Relaxed structures from a DFT study of the etch step (*N)(*O)2SiF + HF(g) + NH3(g) → (*O)2SiF2 + *NH + NH3(g) (HF breaking the Si-N back bond, with NH3 as the proton's relay) on amorphous Si2N2O with 1.7 NH2, 3.4 OH and 3.4 NH per nm²

They can include metastable forms, forms that only their symmetry keeps from distorting, and reference structures, such as a clean host or a free molecule. Many lattices were held, and may come from another functional. Learned potentials proposed many of the starting structures, and made any amorphous part.

A slab (2 F, 26 H, 38 N, 18 O and 35 Si atoms), relaxed in r2SCAN+rVV10 with the first 43 atoms held:
119
Lattice="10.922 0 0 0.0679 10.7905 0 0 0 27.5" pbc="T T F"
H 0.708 9.594 6
H 10.115 7.177 6.79
N 0.896 10.101 6.853
H 7.609 5.787 6.981
H 4.85 7.588 7.139
H 3.106 3.447 7.18
H 0.412 4.178 7.151
H 6.426 8.573 7.28
H 3.903 5.499 7.486
H 7.761 3.693 7.649
O 9.733 1.228 7.785
H 4.053 0.94 7.923
N 7.094 8.241 7.956
Si 10.594 10.637 7.956
N 2.712 3.195 8.079
Si 4.576 6.609 8.206
Si 7.427 6.565 8.23
Si 10.137 7.73 8.165
N 9.49 9.339 8.226
N 7.232 0.273 8.261
Si 1.631 9.395 8.302
H 3.095 9.39 8.338
N 7.762 3.069 8.437
Si 1.142 3.917 8.402
H 6.286 0.528 8.525
Si 8.35 1.501 8.583
N 0.922 7.84 8.628
Si 3.59 1.934 8.909
Si 7.85 9.495 8.861
N 6.018 6.035 9.082
N 8.939 6.819 9.06
N 0.775 10.541 9.269
N 3.588 7.161 9.469
O 0.424 2.97 9.571
N 1.164 5.246 9.554
Si 1.85 6.815 9.665
O 4.874 2.335 9.835
O 2.588 1.441 10.069
Si 8.107 3.356 10.133
N 8.503 1.684 10.305
N 9.365 4.446 10.44
Si 9.002 6.091 10.548
Si 0.161 4.258 10.594
Si 1.459 0.439 10.607
N 7.648 9.656 10.613
Si 6.16 5.465 10.728
N 6.686 3.828 10.956
Si 3.835 7.181 11.189
Si 7.761 0.536 11.251
Si 5.568 2.562 11.29
O 10.337 6.603 11.293
N 2.103 7.255 11.349
O 2.452 10.034 11.266
N 7.522 6.31 11.383
O 4.795 5.891 11.501
N 0.433 1.039 11.886
N 6.266 1.107 11.967
O 4.389 8.383 12.137
Si 1.807 8.782 12.065
N 0.135 9.107 12.065
O 4.6 3.353 12.308
N 0.425 4.016 12.323
Si 7.954 9.217 12.329
Si 10.422 7.643 12.549
N 8.796 10.733 12.53
Si 10.461 10.61 12.67
Si 0.832 2.411 12.872
Si 7.997 6.42 13.023
N 8.823 7.918 12.969
N 2.446 2.225 13.349
N 6.637 9.345 13.437
Si 5.922 0.187 13.462
Si 3.662 3.376 13.595
Si 10.749 5.078 13.699
N 8.989 5.162 13.744
N 0.365 6.746 13.701
N 2.308 8.689 13.717
Si 3.987 8.991 13.66
N 4.307 10.702 13.747
O 3.165 4.83 14.088
O 10.886 2.143 14.263
N 6.864 6.445 14.276
O 10.697 10.456 14.302
Si 3.247 1.124 14.458
O 6.606 1.055 14.686
Si 6.444 8.097 14.719
Si 1.375 7.681 14.772
N 4.345 2.458 14.912
O 6.775 3.744 14.896
N 4.774 8.201 14.93
Si 7.725 5.067 14.97
Si 0.31 0.861 15.219
N 0.596 4.576 15.155
Si 5.991 2.394 15.349
H 4.236 7.482 15.408
N 1.982 0.672 15.513
H 0.35 3.654 15.487
Si 2.237 5.019 15.451
H 10.771 9.087 15.506
N 2.345 6.68 15.779
O 0.491 8.475 15.897
O 7.358 8.481 16.018
H 2.288 10.741 16.187
H 3.434 3.42 16.293
H 7.789 7.72 16.428
N 8.317 5.299 16.546
H 9.31 5.477 16.643
H 9.544 0.769 16.668
O 10.49 0.947 16.661
O 2.834 4.104 16.664
F 4.336 0.199 16.84
H 2.229 6.934 16.755
F 6.193 2.347 16.926
H 7.975 4.723 17.303
H 3.883 0.8 17.512
H 2.085 1.506 18.274
H 3.237 2.647 18.346
N 3.073 1.651 18.466
H 3.242 1.416 19.437

A slab (2 F, 26 H, 38 N, 18 O and 35 Si atoms), relaxed in r2SCAN+rVV10 with the first 43 atoms held:
119
Lattice="10.922 0 0 0.0679 10.7905 0 0 0 27.5" pbc="T T F"
H 0.708 9.594 6
H 10.115 7.177 6.79
N 0.896 10.101 6.853
H 7.609 5.787 6.981
H 4.85 7.588 7.139
H 3.106 3.447 7.18
H 0.412 4.178 7.151
H 6.426 8.573 7.28
H 3.903 5.499 7.486
H 7.761 3.693 7.649
O 9.733 1.228 7.785
H 4.053 0.94 7.923
N 7.094 8.241 7.956
Si 10.594 10.637 7.956
N 2.712 3.195 8.079
Si 4.576 6.609 8.206
Si 7.427 6.565 8.23
Si 10.137 7.73 8.165
N 9.49 9.339 8.226
N 7.232 0.273 8.261
Si 1.631 9.395 8.302
H 3.095 9.39 8.338
N 7.762 3.069 8.437
Si 1.142 3.917 8.402
H 6.286 0.528 8.525
Si 8.35 1.501 8.583
N 0.922 7.84 8.628
Si 3.59 1.934 8.909
Si 7.85 9.495 8.861
N 6.018 6.035 9.082
N 8.939 6.819 9.06
N 0.775 10.541 9.269
N 3.588 7.161 9.469
O 0.424 2.97 9.571
N 1.164 5.246 9.554
Si 1.85 6.815 9.665
O 4.874 2.335 9.835
O 2.588 1.441 10.069
Si 8.107 3.356 10.133
N 8.503 1.684 10.305
N 9.365 4.446 10.44
Si 9.002 6.091 10.548
Si 0.161 4.258 10.594
Si 1.458 0.441 10.606
N 7.647 9.654 10.612
Si 6.162 5.465 10.727
N 6.686 3.828 10.952
Si 3.837 7.18 11.188
Si 7.759 0.536 11.25
Si 5.573 2.561 11.29
O 10.338 6.606 11.291
O 2.449 10.036 11.271
N 7.522 6.313 11.374
N 2.105 7.256 11.35
O 4.795 5.892 11.497
N 0.434 1.04 11.891
N 6.266 1.103 11.963
O 4.393 8.386 12.134
Si 1.805 8.78 12.064
N 0.132 9.105 12.07
O 4.588 3.358 12.284
N 0.41 4.019 12.328
Si 7.945 9.211 12.33
Si 10.409 7.643 12.549
N 8.794 10.727 12.529
Si 10.456 10.609 12.666
Si 0.835 2.42 12.867
Si 7.98 6.409 13.023
N 8.811 7.91 12.971
N 2.451 2.247 13.338
N 6.635 9.346 13.445
Si 5.954 0.21 13.485
Si 3.684 3.402 13.588
N 8.949 5.142 13.742
Si 10.704 5.076 13.707
N 0.343 6.747 13.71
N 2.314 8.691 13.718
Si 4.001 8.999 13.652
N 4.324 10.713 13.758
O 3.14 4.849 14.063
N 6.807 6.424 14.232
O 10.916 2.143 14.279
O 10.704 10.453 14.302
Si 3.258 1.148 14.417
O 6.66 1.081 14.67
Si 6.435 8.073 14.706
O 6.639 3.682 14.791
Si 1.374 7.676 14.761
N 4.315 2.488 14.925
Si 7.599 4.975 14.919
N 4.764 8.22 14.949
Si 0.322 0.851 15.211
N 0.568 4.58 15.16
Si 2.212 5.019 15.423
H 4.231 7.468 15.381
N 2.016 0.602 15.508
Si 5.947 2.277 15.541
H 0.315 3.664 15.501
H 10.751 9.052 15.544
N 2.337 6.673 15.778
H 2.217 10.43 15.824
O 0.535 8.499 15.908
O 7.363 8.411 16.011
H 3.485 3.457 16.137
H 7.713 7.613 16.433
N 8.167 5.235 16.51
F 5.171 0.996 16.623
O 2.838 4.065 16.603
H 9.153 5.439 16.614
H 9.587 0.907 16.7
O 10.549 0.96 16.674
H 2.164 6.905 16.751
F 6.583 2.747 16.972
H 7.858 4.576 17.213
H 2.456 1.253 17.283
H 4.089 1.417 17.551
N 3.125 1.655 17.973
H 2.974 2.67 17.962
H 2.997 1.262 18.898

A slab (2 F, 26 H, 38 N, 18 O and 35 Si atoms), relaxed in r2SCAN+rVV10 with the first 43 atoms held:
119
Lattice="10.922 0 0 0.0679 10.7905 0 0 0 27.5" pbc="T T F"
H 0.708 9.594 6
H 10.115 7.177 6.79
N 0.896 10.101 6.853
H 7.609 5.787 6.981
H 4.85 7.588 7.139
H 3.106 3.447 7.18
H 0.412 4.178 7.151
H 6.426 8.573 7.28
H 3.903 5.499 7.486
H 7.761 3.693 7.649
O 9.733 1.228 7.785
H 4.053 0.94 7.923
N 7.094 8.241 7.956
Si 10.594 10.637 7.956
N 2.712 3.195 8.079
Si 4.576 6.609 8.206
Si 7.427 6.565 8.23
Si 10.137 7.73 8.165
N 9.49 9.339 8.226
N 7.232 0.273 8.261
Si 1.631 9.395 8.302
H 3.095 9.39 8.338
N 7.762 3.069 8.437
Si 1.142 3.917 8.402
H 6.286 0.528 8.525
Si 8.35 1.501 8.583
N 0.922 7.84 8.628
Si 3.59 1.934 8.909
Si 7.85 9.495 8.861
N 6.018 6.035 9.082
N 8.939 6.819 9.06
N 0.775 10.541 9.269
N 3.588 7.161 9.469
O 0.424 2.97 9.571
N 1.164 5.246 9.554
Si 1.85 6.815 9.665
O 4.874 2.335 9.835
O 2.588 1.441 10.069
Si 8.107 3.356 10.133
N 8.503 1.684 10.305
N 9.365 4.446 10.44
Si 9.002 6.091 10.548
Si 0.161 4.258 10.594
Si 1.459 0.44 10.603
N 7.647 9.648 10.61
Si 6.161 5.455 10.726
N 6.683 3.822 10.951
Si 7.753 0.532 11.242
Si 3.837 7.156 11.182
Si 5.569 2.556 11.303
O 10.338 6.604 11.292
N 2.105 7.25 11.348
O 2.455 10.032 11.254
N 7.522 6.302 11.383
O 4.78 5.855 11.486
N 0.432 1.041 11.884
N 6.262 1.091 11.947
Si 1.807 8.781 12.05
O 4.422 8.348 12.118
N 0.135 9.108 12.063
N 0.429 4.027 12.327
Si 7.945 9.216 12.333
O 4.648 3.333 12.382
Si 10.414 7.646 12.547
N 8.792 10.732 12.52
Si 10.452 10.612 12.657
Si 0.836 2.42 12.857
Si 7.997 6.406 13.025
N 8.815 7.913 12.968
N 2.455 2.228 13.3
Si 5.942 0.223 13.484
N 6.648 9.353 13.461
Si 4.02 8.964 13.624
Si 3.686 3.347 13.659
Si 10.764 5.091 13.712
N 0.369 6.764 13.704
N 2.33 8.696 13.693
N 4.317 10.665 13.698
N 9.015 5.181 13.761
O 3.212 4.807 14.163
Si 3.236 1.076 14.338
O 10.931 2.156 14.278
N 6.842 6.407 14.258
O 10.683 10.466 14.292
O 6.536 1.131 14.676
Si 1.384 7.71 14.746
Si 6.454 8.072 14.716
N 4.3 2.349 14.942
O 6.991 3.608 14.878
N 4.78 8.206 14.938
Si 7.739 5.042 14.976
Si 0.329 0.851 15.203
N 0.624 4.588 15.173
H 4.241 7.463 15.38
N 2.016 0.569 15.453
Si 5.96 2.486 15.523
H 0.38 3.659 15.488
Si 2.249 5.063 15.483
H 10.748 9.078 15.526
N 2.358 6.734 15.755
H 2.2 10.415 15.819
O 0.54 8.535 15.887
O 7.359 8.403 16.036
H 7.77 7.607 16.412
F 5.348 3.84 16.609
N 8.289 5.415 16.554
H 9.586 0.884 16.673
O 10.548 0.956 16.661
H 3.672 2.051 16.652
H 3.811 4.222 16.741
H 9.292 5.48 16.678
H 2.211 6.972 16.73
O 2.819 4.29 16.802
F 6.304 1.774 16.963
H 7.861 4.923 17.328
N 3.591 1.885 17.694
H 3.042 1.046 17.856
H 4.549 1.816 18.048
H 3.106 2.718 18.037

A slab (2 F, 26 H, 38 N, 18 O and 35 Si atoms), relaxed in r2SCAN+rVV10 with the first 43 atoms held:
119
Lattice="10.922 0 0 0.0679 10.7905 0 0 0 27.5" pbc="T T F"
H 0.708 9.594 6
H 10.115 7.177 6.79
N 0.896 10.101 6.853
H 7.609 5.787 6.981
H 4.85 7.588 7.139
H 3.106 3.447 7.18
H 0.412 4.178 7.151
H 6.426 8.573 7.28
H 3.903 5.499 7.486
H 7.761 3.693 7.649
O 9.733 1.228 7.785
H 4.053 0.94 7.923
N 7.094 8.241 7.956
Si 10.594 10.637 7.956
N 2.712 3.195 8.079
Si 4.576 6.609 8.206
Si 7.427 6.565 8.23
Si 10.137 7.73 8.165
N 9.49 9.339 8.226
N 7.232 0.273 8.261
Si 1.631 9.395 8.302
H 3.095 9.39 8.338
N 7.762 3.069 8.437
Si 1.142 3.917 8.402
H 6.286 0.528 8.525
Si 8.35 1.501 8.583
N 0.922 7.84 8.628
Si 3.59 1.934 8.909
Si 7.85 9.495 8.861
N 6.018 6.035 9.082
N 8.939 6.819 9.06
N 0.775 10.541 9.269
N 3.588 7.161 9.469
O 0.424 2.97 9.571
N 1.164 5.246 9.554
Si 1.85 6.815 9.665
O 4.874 2.335 9.835
O 2.588 1.441 10.069
Si 8.107 3.356 10.133
N 8.503 1.684 10.305
N 9.365 4.446 10.44
Si 9.002 6.091 10.548
Si 0.161 4.258 10.594
Si 1.462 0.436 10.605
N 7.658 9.637 10.605
Si 6.163 5.458 10.729
N 6.683 3.821 10.951
Si 7.764 0.519 11.231
Si 3.834 7.156 11.185
Si 5.585 2.541 11.29
O 10.336 6.61 11.292
N 2.103 7.246 11.349
O 2.455 10.024 11.257
N 7.522 6.302 11.389
O 4.778 5.851 11.49
N 0.45 1.037 11.894
N 6.252 1.061 11.9
O 4.411 8.349 12.131
Si 1.803 8.775 12.056
N 0.136 9.107 12.081
N 0.428 4.029 12.324
Si 7.952 9.211 12.327
O 4.674 3.274 12.408
N 8.797 10.727 12.514
Si 10.415 7.641 12.555
Si 10.458 10.615 12.677
Si 0.837 2.427 12.861
Si 7.996 6.409 13.039
N 8.818 7.914 12.977
Si 5.927 0.22 13.434
N 2.458 2.246 13.356
N 6.627 9.354 13.426
Si 4 8.976 13.633
Si 3.718 3.348 13.668
Si 10.733 5.073 13.724
N 0.361 6.742 13.708
N 2.321 8.68 13.701
N 4.298 10.69 13.718
N 8.976 5.159 13.775
O 10.893 2.171 14.243
O 3.247 4.792 14.202
N 6.841 6.456 14.266
O 10.676 10.48 14.311
Si 3.179 1.058 14.392
O 6.567 1.138 14.576
Si 6.439 8.1 14.698
O 6.686 3.728 14.847
Si 1.379 7.686 14.757
N 4.318 2.348 15.033
Si 7.642 5.016 14.975
N 4.768 8.243 14.955
Si 0.26 0.903 15.229
N 0.624 4.569 15.166
H 4.236 7.496 15.4
N 1.952 0.607 15.493
Si 2.24 5.036 15.499
H 10.787 9.11 15.499
H 0.332 3.69 15.569
Si 6.217 2.325 15.722
H 3.81 2.729 15.84
N 2.356 6.707 15.781
O 0.524 8.51 15.882
O 7.307 8.529 16.025
H 2.148 10.537 16.021
F 7.697 2.154 16.515
H 7.721 7.778 16.475
O 10.414 1.081 16.631
H 9.476 1.338 16.584
N 8.194 5.31 16.564
H 9.18 5.513 16.674
H 2.154 6.948 16.747
H 6.357 10.759 16.725
O 2.735 4.157 16.787
H 4.727 0.439 16.893
N 5.689 0.765 16.945
F 5.576 3.26 16.995
H 3.648 4.267 17.091
H 7.893 4.651 17.271
H 5.867 1.042 17.906

A slab (2 F, 26 H, 38 N, 18 O and 35 Si atoms), relaxed in r2SCAN+rVV10 with the first 43 atoms held:
119
Lattice="10.922 0 0 0.0679 10.7905 0 0 0 27.5" pbc="T T F"
H 0.708 9.594 6
H 10.115 7.177 6.79
N 0.896 10.101 6.853
H 7.609 5.787 6.981
H 4.85 7.588 7.139
H 3.106 3.447 7.18
H 0.412 4.178 7.151
H 6.426 8.573 7.28
H 3.903 5.499 7.486
H 7.761 3.693 7.649
O 9.733 1.228 7.785
H 4.053 0.94 7.923
N 7.094 8.241 7.956
Si 10.594 10.637 7.956
N 2.712 3.195 8.079
Si 4.576 6.609 8.206
Si 7.427 6.565 8.23
Si 10.137 7.73 8.165
N 9.49 9.339 8.226
N 7.232 0.273 8.261
Si 1.631 9.395 8.302
H 3.095 9.39 8.338
N 7.762 3.069 8.437
Si 1.142 3.917 8.402
H 6.286 0.528 8.525
Si 8.35 1.501 8.583
N 0.922 7.84 8.628
Si 3.59 1.934 8.909
Si 7.85 9.495 8.861
N 6.018 6.035 9.082
N 8.939 6.819 9.06
N 0.775 10.541 9.269
N 3.588 7.161 9.469
O 0.424 2.97 9.571
N 1.164 5.246 9.554
Si 1.85 6.815 9.665
O 4.874 2.335 9.835
O 2.588 1.441 10.069
Si 8.107 3.356 10.133
N 8.503 1.684 10.305
N 9.365 4.446 10.44
Si 9.002 6.091 10.548
Si 0.161 4.258 10.594
Si 1.454 0.442 10.61
N 7.65 9.646 10.61
Si 6.158 5.46 10.725
N 6.684 3.826 10.949
Si 7.756 0.529 11.234
Si 3.838 7.173 11.185
Si 5.565 2.567 11.301
O 10.335 6.612 11.29
N 2.106 7.261 11.346
O 2.449 10.039 11.274
N 7.519 6.307 11.376
O 4.785 5.874 11.491
N 0.413 1.031 11.889
N 6.263 1.095 11.935
O 4.425 8.369 12.126
Si 1.806 8.783 12.068
N 0.134 9.111 12.097
N 0.421 4.008 12.324
Si 7.951 9.214 12.329
O 4.663 3.345 12.389
N 8.782 10.735 12.525
Si 10.416 7.64 12.557
Si 10.444 10.613 12.684
Si 0.848 2.403 12.863
Si 7.991 6.402 13.014
N 8.813 7.91 12.971
N 2.475 2.189 13.236
Si 5.952 0.234 13.453
N 6.655 9.364 13.463
Si 3.656 3.364 13.632
Si 4.022 8.984 13.64
Si 10.759 5.08 13.695
N 9.006 5.177 13.742
N 0.379 6.747 13.692
N 2.342 8.677 13.703
N 4.358 10.692 13.753
O 3.131 4.82 14.098
O 0.055 2.125 14.298
N 6.843 6.415 14.255
O 10.607 10.474 14.335
Si 3.215 1.083 14.373
O 6.647 1.183 14.593
Si 6.448 8.069 14.7
Si 1.397 7.677 14.757
N 4.782 8.211 14.947
N 4.105 2.423 14.989
Si 7.777 5.098 15.007
O 6.96 3.697 15.066
Si 0.367 0.82 15.233
N 0.579 4.59 15.161
N 2.016 0.473 15.396
H 4.242 7.462 15.38
H 10.795 9.101 15.446
H 0.311 3.686 15.521
Si 2.223 5.02 15.477
H 4.887 2.486 15.609
Si 7.232 2.166 15.742
N 2.353 6.688 15.779
O 0.512 8.5 15.862
F 8.793 2.547 16.047
O 7.358 8.414 16.022
H 2.284 10.458 15.978
H 8.448 10.664 16.138
H 7.804 7.617 16.376
H 3.185 3.352 16.486
N 8.388 5.625 16.529
H 9.401 5.689 16.573
N 7.735 0.439 16.689
O 10.671 0.913 16.727
H 9.982 1.586 16.797
O 2.756 4.183 16.758
H 2.209 6.934 16.754
H 6.987 10.63 16.805
F 6.258 2.391 17.014
H 8.047 5.165 17.363
H 8.157 0.547 17.608

A slab (2 F, 26 H, 38 N, 18 O and 35 Si atoms), relaxed in r2SCAN+rVV10 with the first 43 atoms held:
119
Lattice="10.922 0 0 0.0679 10.7905 0 0 0 27.5" pbc="T T F"
H 0.708 9.594 6
H 10.115 7.177 6.79
N 0.896 10.101 6.853
H 7.609 5.787 6.981
H 4.85 7.588 7.139
H 3.106 3.447 7.18
H 0.412 4.178 7.151
H 6.426 8.573 7.28
H 3.903 5.499 7.486
H 7.761 3.693 7.649
O 9.733 1.228 7.785
H 4.053 0.94 7.923
N 7.094 8.241 7.956
Si 10.594 10.637 7.956
N 2.712 3.195 8.079
Si 4.576 6.609 8.206
Si 7.427 6.565 8.23
Si 10.137 7.73 8.165
N 9.49 9.339 8.226
N 7.232 0.273 8.261
Si 1.631 9.395 8.302
H 3.095 9.39 8.338
N 7.762 3.069 8.437
Si 1.142 3.917 8.402
H 6.286 0.528 8.525
Si 8.35 1.501 8.583
N 0.922 7.84 8.628
Si 3.59 1.934 8.909
Si 7.85 9.495 8.861
N 6.018 6.035 9.082
N 8.939 6.819 9.06
N 0.775 10.541 9.269
N 3.588 7.161 9.469
O 0.424 2.97 9.571
N 1.164 5.246 9.554
Si 1.85 6.815 9.665
O 4.874 2.335 9.835
O 2.588 1.441 10.069
Si 8.107 3.356 10.133
N 8.503 1.684 10.305
N 9.365 4.446 10.44
Si 9.002 6.091 10.548
Si 0.161 4.258 10.594
Si 1.458 0.437 10.611
N 7.66 9.654 10.611
Si 6.158 5.461 10.723
N 6.686 3.826 10.951
Si 7.776 0.531 11.25
Si 3.831 7.164 11.187
Si 5.578 2.557 11.289
O 10.336 6.606 11.291
N 2.1 7.248 11.349
O 2.45 10.023 11.264
N 7.517 6.312 11.37
O 4.782 5.865 11.49
N 0.446 1.035 11.902
N 6.27 1.095 11.942
O 4.395 8.353 12.144
Si 1.799 8.774 12.065
N 0.133 9.108 12.088
N 0.408 4.013 12.333
Si 7.963 9.216 12.324
O 4.651 3.33 12.363
N 8.806 10.73 12.533
Si 10.416 7.64 12.553
Si 10.471 10.616 12.708
Si 0.843 2.412 12.884
Si 7.976 6.426 13.011
N 8.818 7.914 12.966
N 2.476 2.24 13.33
Si 5.915 0.183 13.425
N 6.631 9.343 13.414
Si 3.703 3.374 13.635
Si 3.977 8.978 13.649
Si 10.701 5.072 13.706
N 0.348 6.731 13.704
N 2.305 8.665 13.714
N 4.3 10.688 13.697
N 8.938 5.163 13.758
O 3.177 4.792 14.189
N 6.813 6.482 14.226
O 0.014 2.139 14.286
O 10.717 10.474 14.335
Si 3.238 1.094 14.395
O 6.579 1.003 14.652
Si 6.429 8.114 14.69
Si 1.361 7.668 14.772
N 4.397 2.399 14.948
O 6.555 3.894 14.927
Si 7.637 5.112 14.973
N 4.764 8.254 14.964
N 0.534 4.566 15.171
Si 0.326 0.871 15.291
H 4.247 7.503 15.418
N 2.037 0.658 15.502
Si 6.413 2.36 15.533
H 0.255 3.64 15.473
Si 2.166 5.001 15.485
H 10.807 9.126 15.5
H 3.994 2.783 15.812
N 2.317 6.663 15.793
O 0.485 8.471 15.891
O 7.351 8.444 16.008
F 7.958 2.338 16.112
H 2.314 10.756 16.214
H 7.749 7.642 16.39
N 8.225 5.47 16.538
H 9.235 5.544 16.599
O 10.628 0.973 16.74
O 2.729 4.097 16.732
H 2.149 6.917 16.762
H 8.028 10.113 16.923
H 9.706 0.575 17.042
F 5.779 2.215 17.012
H 2.108 3.53 17.198
H 7.889 4.899 17.303
N 8.475 10.748 17.586
H 7.778 0.74 17.733
H 8.57 10.246 18.461

A slab (2 F, 26 H, 38 N, 18 O and 35 Si atoms), relaxed in r2SCAN+rVV10 with the first 43 atoms held:
119
Lattice="10.922 0 0 0.0679 10.7905 0 0 0 27.5" pbc="T T F"
H 0.708 9.594 6
H 10.115 7.177 6.79
N 0.896 10.101 6.853
H 7.609 5.787 6.981
H 4.85 7.588 7.139
H 3.106 3.447 7.18
H 0.412 4.178 7.151
H 6.426 8.573 7.28
H 3.903 5.499 7.486
H 7.761 3.693 7.649
O 9.733 1.228 7.785
H 4.053 0.94 7.923
N 7.094 8.241 7.956
Si 10.594 10.637 7.956
N 2.712 3.195 8.079
Si 4.576 6.609 8.206
Si 7.427 6.565 8.23
Si 10.137 7.73 8.165
N 9.49 9.339 8.226
N 7.232 0.273 8.261
Si 1.631 9.395 8.302
H 3.095 9.39 8.338
N 7.762 3.069 8.437
Si 1.142 3.917 8.402
H 6.286 0.528 8.525
Si 8.35 1.501 8.583
N 0.922 7.84 8.628
Si 3.59 1.934 8.909
Si 7.85 9.495 8.861
N 6.018 6.035 9.082
N 8.939 6.819 9.06
N 0.775 10.541 9.269
N 3.588 7.161 9.469
O 0.424 2.97 9.571
N 1.164 5.246 9.554
Si 1.85 6.815 9.665
O 4.874 2.335 9.835
O 2.588 1.441 10.069
Si 8.107 3.356 10.133
N 8.503 1.684 10.305
N 9.365 4.446 10.44
Si 9.002 6.091 10.548
Si 0.161 4.258 10.594
Si 1.451 0.448 10.606
N 7.646 9.653 10.61
Si 6.158 5.464 10.727
N 6.686 3.827 10.955
Si 7.763 0.533 11.248
Si 3.829 7.18 11.189
Si 5.568 2.562 11.286
O 10.327 6.59 11.323
N 2.098 7.255 11.348
O 2.441 10.041 11.272
N 7.52 6.304 11.385
O 4.794 5.894 11.5
N 0.412 1.056 11.862
N 6.261 1.102 11.959
N 0.112 9.103 12.018
O 4.384 8.385 12.135
Si 1.783 8.784 12.057
O 4.609 3.359 12.307
N 0.417 4.023 12.33
Si 7.955 9.214 12.326
N 8.789 10.731 12.531
Si 10.411 7.655 12.564
Si 10.462 10.612 12.65
Si 0.813 2.41 12.877
Si 7.997 6.407 13.023
N 8.808 7.913 12.976
N 2.443 2.218 13.304
Si 5.919 0.179 13.443
N 6.633 9.335 13.431
Si 3.655 3.369 13.581
Si 3.955 8.991 13.647
Si 10.754 5.091 13.712
N 0.339 6.779 13.744
N 2.283 8.702 13.709
N 8.985 5.155 13.757
N 4.31 10.693 13.758
O 3.161 4.814 14.079
O 10.759 10.439 14.24
O 10.914 2.127 14.288
N 6.864 6.437 14.285
Si 3.218 1.123 14.408
O 6.604 1.042 14.676
Si 6.407 8.074 14.687
Si 1.367 7.71 14.805
N 4.344 2.435 14.879
N 4.747 8.204 14.922
O 6.791 3.745 15.016
Si 7.748 5.077 15.004
Si 0.333 0.801 15.215
N 0.606 4.583 15.157
Si 5.977 2.383 15.332
H 4.195 7.463 15.361
N 2.019 0.668 15.521
H 0.364 3.659 15.488
Si 2.25 5.025 15.455
N 2.389 6.684 15.739
O 0.493 8.509 15.934
O 7.185 8.476 16.087
H 2.314 10.734 16.213
H 7.855 7.845 16.38
H 3.342 3.39 16.451
H 9.624 0.383 16.626
O 10.471 0.84 16.632
N 8.377 5.365 16.554
H 9.379 5.501 16.62
H 1.073 8.85 16.638
O 2.826 4.17 16.709
H 2.422 6.981 16.709
F 6.072 2.157 16.916
H 5.719 9.349 17.148
F 2.75 9.319 17.278
H 5.18 0.116 17.392
H 8.032 4.849 17.351
H 3.878 9.611 17.448
N 5.059 9.943 17.662
H 5.267 9.866 18.653

A slab (2 F, 26 H, 38 N, 18 O and 35 Si atoms), relaxed in r2SCAN+rVV10 with the first 43 atoms held:
119
Lattice="10.922 0 0 0.0679 10.7905 0 0 0 27.5" pbc="T T F"
H 0.708 9.594 6
H 10.115 7.177 6.79
N 0.896 10.101 6.853
H 7.609 5.787 6.981
H 4.85 7.588 7.139
H 3.106 3.447 7.18
H 0.412 4.178 7.151
H 6.426 8.573 7.28
H 3.903 5.499 7.486
H 7.761 3.693 7.649
O 9.733 1.228 7.785
H 4.053 0.94 7.923
N 7.094 8.241 7.956
Si 10.594 10.637 7.956
N 2.712 3.195 8.079
Si 4.576 6.609 8.206
Si 7.427 6.565 8.23
Si 10.137 7.73 8.165
N 9.49 9.339 8.226
N 7.232 0.273 8.261
Si 1.631 9.395 8.302
H 3.095 9.39 8.338
N 7.762 3.069 8.437
Si 1.142 3.917 8.402
H 6.286 0.528 8.525
Si 8.35 1.501 8.583
N 0.922 7.84 8.628
Si 3.59 1.934 8.909
Si 7.85 9.495 8.861
N 6.018 6.035 9.082
N 8.939 6.819 9.06
N 0.775 10.541 9.269
N 3.588 7.161 9.469
O 0.424 2.97 9.571
N 1.164 5.246 9.554
Si 1.85 6.815 9.665
O 4.874 2.335 9.835
O 2.588 1.441 10.069
Si 8.107 3.356 10.133
N 8.503 1.684 10.305
N 9.365 4.446 10.44
Si 9.002 6.091 10.548
Si 0.161 4.258 10.594
Si 1.457 0.441 10.608
N 7.654 9.659 10.609
Si 6.164 5.467 10.731
N 6.686 3.828 10.955
Si 3.832 7.174 11.185
Si 7.765 0.54 11.257
Si 5.558 2.574 11.294
O 10.338 6.612 11.285
N 2.101 7.256 11.345
O 2.451 10.034 11.266
N 7.526 6.307 11.396
O 4.798 5.893 11.5
N 0.435 1.041 11.889
N 6.261 1.112 11.969
O 4.39 8.374 12.133
Si 1.802 8.781 12.062
N 0.132 9.11 12.08
O 4.581 3.379 12.292
N 0.429 4.021 12.32
Si 7.967 9.204 12.309
N 8.797 10.726 12.534
Si 10.427 7.637 12.552
Si 10.466 10.617 12.688
Si 0.841 2.42 12.869
Si 8.015 6.405 13.039
N 8.828 7.912 12.974
N 2.457 2.227 13.332
Si 5.921 0.168 13.44
N 6.632 9.321 13.395
Si 3.686 3.371 13.618
Si 10.759 5.067 13.715
N 0.371 6.737 13.695
N 2.307 8.675 13.71
Si 3.977 8.969 13.65
N 9.001 5.155 13.76
N 4.315 10.666 13.76
O 3.197 4.812 14.155
O 10.9 2.153 14.257
N 6.883 6.434 14.302
O 10.708 10.481 14.322
Si 3.253 1.122 14.414
O 6.632 0.963 14.701
Si 6.439 8.075 14.661
N 4.404 2.387 14.841
O 6.819 3.672 14.789
Si 1.378 7.668 14.767
N 4.765 8.164 14.929
Si 7.731 5.013 14.982
Si 0.345 0.893 15.23
N 0.617 4.564 15.155
Si 6.028 2.359 15.304
H 4.249 7.347 15.261
N 2.022 0.653 15.5
Si 2.241 5.002 15.502
H 10.814 9.118 15.488
H 0.28 3.735 15.621
N 2.357 6.688 15.781
O 0.504 8.48 15.886
O 7.332 8.524 15.98
H 7.506 9.472 16.015
H 2.289 10.745 16.209
N 8.323 5.021 16.556
O 10.542 1.007 16.674
H 9.595 1.173 16.679
H 2.125 6.904 16.747
O 2.699 4.147 16.791
H 9.047 5.664 16.838
F 6.248 2.232 16.871
H 3.645 4.249 17.013
F 5.264 4.962 17.067
H 7.715 4.739 17.311
H 5.309 5.963 17.422
H 4.659 7.84 17.449
H 6.274 7.7 17.553
N 5.397 7.277 17.865
H 5.332 7.351 18.874
